First-principles data

| formula | system | functional | remark | initial-state ΔBE(In 1s) vs. the In mean in the defect-free film [eV] | In 1s binding energy shift in the initial-state approximation, relative to the same atom without the defect [eV] |
|---|---|---|---|---|---|
| low-density non-crystalline InGaZnO4 (mass density 5.24 g/cm³) | In atom (bonded to 5 O; 3.96 Å from the defect) at an O vacancy holding one H (charge -1; as H on metal; the missing O was bonded to 1 In, 1 Ga and 1 Zn; nearest metals In at 1.5 Å, Ga at 1.7 Å, Zn at 1.9 Å, Zn at 3.4 Å and Zn at 3.4 Å) | r²SCAN | not checked against measurements; a learned potential made the glass; metals trap two of the electrons, and in HSE06 such forms are almost never as stable as charge +1; without the cell's charged background, about 0.2 eV higher per unit of positive charge; with the core hole its sign may differ | -0.43 | 0.04 |
| non-crystalline In–Ga–Zn oxide with [In]:[Ga]:[Zn] = 4:1:1 | In atom (bonded to 6 O; 3.48 Å from the defect) at an O vacancy holding one H (charge -1; as H on metal; the missing O was bonded to 4 In; nearest metals In at 1.8 Å, In at 2.0 Å, In at 2.6 Å, In at 2.8 Å and In at 3.4 Å) | r²SCAN | not checked against measurements; a learned potential made the glass; it may ionize in a larger cell; metals trap two of the electrons, and in HSE06 such forms are almost never as stable as charge +1; without the cell's charged background, about 0.2 eV higher per unit of positive charge; with the core hole its sign may differ | -0.06 | 0.51 |
| non-crystalline In–Ga–Zn oxide with [In]:[Ga]:[Zn] = 3:1:2 | In atom (bonded to 6 O; 2.73 Å from the defect) at an O vacancy holding two H (charge +2; as one H on metal and a hydroxyl; the missing O was bonded to 2 In, 1 Ga and 1 Zn; nearest metals In at 2.0 Å, In at 2.2 Å, Ga at 2.2 Å, Zn at 2.9 Å and Ga at 3.4 Å) | r²SCAN | not checked against measurements; a learned potential made the glass; without the cell's charged background, about 0.2 eV higher per unit of positive charge; with the core hole its sign may differ | -0.32 | 0.33 |
| amorphous indium gallium oxide with an atomic In:Ga ratio of 2:1 | In atom (bonded to 5 O and 1 H; to 6 O without the defect; 2.00 Å from the defect) at an O vacancy holding one H (charge -1; as H on metal; the missing O was bonded to 3 In and 1 Ga; nearest metals In at 1.7 Å, Ga at 2.2 Å, In at 2.2 Å, Ga at 2.5 Å and Ga at 3.5 Å) | r²SCAN | not checked against measurements; a learned potential made the glass; metals trap two of the electrons, and in HSE06 such forms are almost never as stable as charge +1; without the cell's charged background, about 0.2 eV higher per unit of positive charge; with the core hole its sign may differ | 0.53 | 0.03 |
| non-crystalline In–Ga–Zn oxide with [In]:[Ga]:[Zn] = 5:1:3 | In atom (neighbours O at 2.09, 2.22, 2.24, 2.30 and 2.45 Å; H at 1.79 Å; nearest metal In at 3.11 Å; 1.79 Å from the defect) at an O vacancy holding two H (charge 0; as two H on metals; the missing O was bonded to 3 In and 1 Zn; nearest metals In at 2.0 Å, In at 2.5 Å, Zn at 2.5 Å, In at 2.7 Å and In at 2.8 Å) | r²SCAN | not checked against measurements; a learned potential made the glass; includes a lasting rearrangement of the glass; with the core hole its sign may differ | 0.28 | 0.37 |
| amorphous In2O3 (a-In2O3) | In atom (bonded to 6 O; 3.97 Å from the defect) at an O vacancy holding two H (charge 0; as two H on metals; the missing O was bonded to 4 In; nearest metals In at 2.0 Å, In at 2.2 Å, In at 2.3 Å, In at 2.6 Å and In at 3.7 Å) | r²SCAN | not checked against measurements; a learned potential made the glass; with the core hole its sign may differ | -0.24 | 0.04 |
| non-crystalline In–Ga–Zn oxide with [In]:[Ga]:[Zn] = 5:1:6 | In atom (bonded to 6 O; to 5 O without the defect; 3.89 Å from the defect) at interstitial H (charge +1; as a hydroxyl; nearest metals Zn at 2.5 Å, In at 2.6 Å, In at 2.7 Å, In at 3.1 Å and Ga at 3.2 Å) | r²SCAN | not checked against measurements; a learned potential made the glass; without the cell's charged background, about 0.2 eV higher per unit of positive charge; with the core hole its sign may differ | 0.06 | 0.00 |
| non-crystalline In–Ga–Zn oxide with [In]:[Ga]:[Zn] = 3:1:1 | In atom (bonded to 5 O; 2.69 Å from the defect) at an O vacancy holding two H (charge 0; as two H on metals; the missing O was bonded to 3 In and 1 Ga; nearest metals Ga at 1.8 Å, In at 2.3 Å, In at 2.7 Å, In at 2.7 Å and In at 3.4 Å) | r²SCAN | not checked against measurements; a learned potential made the glass; with the core hole its sign may differ | 0.33 | 0.08 |
| amorphous indium gallium oxide with an atomic In:Ga ratio of 1:1 | In atom (bonded to 6 O; 2.38 Å from the defect) at interstitial H (charge -1; as a hydroxyl; nearest metals In at 2.4 Å, In at 2.5 Å, Ga at 2.8 Å, In at 2.9 Å and In at 3.0 Å) | r²SCAN | not checked against measurements; a learned potential made the glass; it may ionize in a larger cell; metals trap two of the electrons, and in HSE06 such forms are almost never as stable as charge +1; includes a lasting rearrangement of the glass; without the cell's charged background, about 0.2 eV higher per unit of positive charge; with the core hole its sign may differ | 0.01 | 0.07 |